First-principles data

[B3LYP-D4/C-PCM] H3O⁺-mediated hydrolytic rupture of the Ti–N bond of the oxidized titanium nitride surface model TiF3-NH2 in aqueous acid, with 3 extra water molecules treated explicitly, 1 mol L⁻¹ etchant, via hydrolysis (remark: this method missed its lab check; the metal has fewer neighbors than in many solids, so may react far more easily than its film; the metal may hold too few waters; ωB97M-V's barriers on metals are below measured ones): Gibbs energy rise at 25 °C (between the two points that set ωB97M-V's barrier) = 71.1 kJ/mol
[B3LYP-D4/C-PCM] the aqueous cleavage of the Si-O bond of Si(OH)2F-OH by HO2⁻ (keeping its O-O bond), 3 further explicit waters, etchant at 1 mol/L, associative path (remark: this method missed its lab check): Gibbs energy rise at 25 °C (between the two points that set ωB97M-V's barrier) = 48.5 kJ/mol
[B3LYP-D4/C-PCM] the aqueous cleavage of the Si-O bond of Si(OH)2-O in the ring Si(OH)2O(SiH2O)4 (a cluster model of SiO2) by HF with HCl, 3 further explicit waters, etchant at 1 mol/L, its parts already together, associative path (remark: this method missed its lab check): Gibbs energy rise at 25 °C (between the two points that set ωB97M-V's barrier) = 64.9 kJ/mol
[B3LYP-D4/C-PCM] the aqueous oxidation of the Si-Si bond of Si(OH)3-Si(SiH3)(GeH3)2 (a cluster model of SiGe) by peracetic acid, 3 further explicit waters, etchant at 1 mol/L, multistep oxidation (remark: this method missed its lab check): Gibbs energy rise at 25 °C (between the two points that set ωB97M-V's barrier) = 72.6 kJ/mol
[B3LYP-D4/C-PCM] rupture of the Si–N linkage upon NH2O⁻ attack on Si(NH2)3–N(SiH3)2 (a molecular model of silicon nitride) in aqueous media, 3 additional explicit water molecules, 1 M etchant, associative mechanism (remark: this method missed its lab check; ωB97M-V's Si-N barriers are far below those from measured etch rates): Gibbs energy rise at 25 °C (between the two points that set ωB97M-V's barrier) = 71.6 kJ/mol
[B3LYP-D4/C-PCM] F⁻-induced Si–O bond scission of Si(OH)3-OH in water, no added explicit water, 1 mol L⁻¹ etchant, associative reaction path (remark: this method missed its lab check; with so few waters the barrier may be far off): Gibbs energy rise at 25 °C (between the two points that set ωB97M-V's barrier) = 55.5 kJ/mol
[B3LYP-D4/C-PCM] Si–Si bond cleavage in the SiGe cluster model Si(OH)3-Si(GeH3)3 by HF2⁻ in aqueous solution, 3 additional explicit water molecules, 1 M etchant, associative mechanism (remark: this method missed its lab check): Gibbs energy rise at 25 °C (between the two points that set ωB97M-V's barrier) = 56.0 kJ/mol
[B3LYP-D4/C-PCM] Si–N bond cleavage in SiF3-N(CH3)SiH3 (a cluster model of SiCN) by H3PO4 in aqueous solution, 3 additional explicit water molecules, 1 M etchant, associative mechanism (remark: this method missed its lab check; rough, as its top isn't a saddle; ωB97M-V's Si-N barriers are far below those from measured etch rates): Gibbs energy rise at 25 °C (between the two points that set ωB97M-V's barrier) = 46.1 kJ/mol